[DFT (r2SCAN)] Zr3FeAu (Fmmm, no. 69): largest spin moment within a sphere = 0.42 μB